Computed values

- dissociative ionization of gaseous W(CO)2(NH3) by electron impact to give W(CO)2 + NH3⁺ + 2 e⁻: CCSD(T)//ωB97X-D3(BJ) (remark: not checked against measurements) reaction threshold energy from thermochemistry at 0 K 11.63 eV
- solution-phase oxidation by HO2⁻ of the Ge–Si linkage in Ge(SiH3)F2–SiH3 (a cluster mimicking SiGe, with water as solvent), stepwise oxidative pathway, 1 M etchant, 3 added explicit waters: r²SCAN-D4/SMD//B3LYP-D4 (remark: this method missed its lab check) relative Gibbs energy of the pre-reactive complex (25 °C, separated reactants as zero) 10.6 kJ mol⁻¹, ΔG(INT1, adduct) at 25 °C relative to separated reactants -32.7 kJ mol⁻¹, Gibbs energy of the second transition state relative to the separated reactants (Si-O forms, Ge-Si breaks and Ge-O breaks, 25 °C) 11.4 kJ/mol, free energy of INT2 (bond broken, no replacement group bound) with respect to the isolated reactants at 25 °C -38.9 kJ mol⁻¹, Gibbs energy of the third transition state relative to the separated reactants (Ge-O forms and O-O breaks, 25 °C) -33.1 kJ/mol, relative free energy of the product complex (PC) at 25 °C, with the sum of the isolated reactants set to zero -497.0 kJ mol⁻¹
- CuCl2(001) surface, reaction Cu* + 2 Cl* + DME(g) → Cu vacancy + CuCl2(DME)(g) (DME = 1,2-dimethoxyethane) at a top Cu atom (originally bonded to 4 Cl), simulation cell with a 1.67 nm² cross-section parallel to the surface: r²SCAN+rVV10 (remark: not checked against measurements; a lower magnetic state may exist) energy change of the overall reaction per etched atom 2.39 eV
- otherwise clean Si(001)-2×1, with its top layer of Ge, reaction In(CH3)2* → InCH3* + CH3* (decomposition of an adsorbed fragment; the group's CH3 moves to a surface Ge atom that is three or more bonds from its site, and its In atom bonds to a surface Ge atom that is two bonds from its site) at the two atoms of one dimer (Ge-In(CH3)2 and Ge-CH3), 2.36 nm² cell: transition-state theory on RPBE//r²SCAN+rVV10 (remark: r2SCAN+rVV10 missed its lab check on barriers; a state with two lone dangling bonds may have a lower, spin-polarized form) log10 k (k in s⁻¹) at 400 °C 11.0, log10 k (k in s⁻¹) at 600 °C 11.3, log10 k (k in s⁻¹) at 800 °C 11.5, log10 k (k in s⁻¹) at 1000 °C 11.7
- free-standing single layer of 1T-HfSe2 with one adsorbed selenium atom: r²SCAN+rVV10 (remark: the carrier is lower when delocalised; one charge is never the lowest in HSE06 (negative U); such values missed their lab check) (+/2+) double donor level above the valence band -0.46 eV, (+/2+) double donor level below the conduction band 1.41 eV, position of the +2/+1 defect transition level relative to E_vac -6.35 eV, (0/+) donor level above the valence band -0.52 eV, (0/+) donor level below the conduction band 1.47 eV, position of the +1/0 defect transition level relative to E_vac -6.42 eV
- In-Ga-Zn oxide (amorphous, 5:1:6 metal atomic ratio), O atom (bonded to 1 In, 1 Ga and 2 Zn; 2.74 Å from the defect) at an O vacancy holding one H (charge +1; as H on metal; the missing O was bonded to 2 In and 2 Zn; nearest metals Zn at 1.9 Å, In at 2.0 Å, In at 2.2 Å, Zn at 2.4 Å and Zn at 3.0 Å): LAK on r²SCAN geometries (remark: such values missed their lab check; a learned potential made the glass; the sign means little, as η is near 1) ¹⁷O C_Q -2.28 MHz
- baddeleyite-type HfO2, Ta interstitial, charge +2, spin 1/2, about C1 symmetry, nucleus: O with 4 Hf at 2.15 to 2.46 Å, 1 Ta at 2.39 Å and 1 O at 2.41 Å, 2.39 Å from the atom with the most spin: r²SCAN on HSE06 geometries (remark: in a test radical the isotropic part was over 25% off the all-electron value) isotropic part of the ¹⁷O hyperfine tensor -12.5 MHz, axial component of the ¹⁷O hyperfine tensor, (A∥ − A_iso)/2 -1.12 MHz
- CHCF2* → CCF2* + H* on Ir(111): optB88-vdW//rev-vdW-DF2 (remark: not checked against measurements) ΔEr (each adsorbed species calculated separately) -0.09 eV
- pristine Mo(110), C atom (bonded to 2 C and N, and to Mo of the surface; C-C 1.41 to 1.45 Å, C-N 1.43 Å, C-surface Mo 2.47 Å) of intact adsorbed benzotriazole, coverage 0.89 × 10¹⁴ cm⁻²: PBEsol ΔSCF on r²SCAN+rVV10 geometries (remark: its lab check passed, but had no case like this) C 1s core-level binding energy relative to EF (calibrated against one experimental peak) 285.85 eV
- amorphous In-Ga-Zn oxide (In:Ga:Zn = 2:1:2), O atom (neighbours In at 2.03 Å (which has 4 O), In at 2.12 Å (5 O), In at 2.25 Å (5 O), In at 2.30 Å (6 O); 1.85 Å from the defect) at an O vacancy (charge +2; the missing O was bonded to 2 In and 1 Zn; nearest metals In at 2.3 Å, In at 2.4 Å, Zn at 2.8 Å, In at 2.8 Å and In at 3.1 Å): LAK on r²SCAN geometries (remark: such values missed their lab check; a learned potential made the glass) ¹⁷O C_Q -1.47 MHz, quadrupolar asymmetry parameter ηQ 0.39
- dissociative electron attachment to gas-phase WHF5 yielding F⁻ and WHF4: B2GP-PLYP-D3(BJ)//ωB97X-D3(BJ) (remark: not checked against measurements) reaction threshold energy from thermochemistry at 0 K 0.97 eV
- a-SiO2 surface at a coverage of 4.1 OH/nm², band of the rock of CH3 bonded to N (mixed with the rock of CH3 bonded to C; the higher in wavenumber of 2 such; 2 modes per cell) at the reacting site after the step O-H* + O-Hf(NEtMe)3* → (O)2Hf(NEtMe)2* + HNEtMe (earlier: Hf(NEtMe)4 binds at O-H and loses NEtMe as HNEtMe), cell covering 1.5 square nanometres: rev-vdW-DF2 (remark: such values missed their lab check in r2SCAN+rVV10; one small patch, and a learned potential made the glass; the product may have lower forms) harmonic vibrational frequency (intensity-weighted average) 1206 cm⁻¹